compound; space group; functional; constant-volume specific heat capacity at 298 K [J g⁻¹ K⁻¹]
gallium aluminum oxide Ga2Al4O9; P-3c1; DFT-r2SCAN; 0.637
rutile-type VF2; -; r2SCAN+U; 0.702
calcium magnesium fluoride Ca2MgF6; P4_2/mnm; DFT-r2SCAN; 0.877
TlSb3F18; P-3; r2SCAN+rVV10; 0.487
ErTlP2Se6; P2_1; r2SCAN+rVV10; 0.253
alpha-BiBr; C2/m; r2SCAN+rVV10; 0.170
VK3O3S; P2_1/m; DFT-r2SCAN; 0.676
La3VO8H3; P2_1/m; r2SCAN+U; 0.455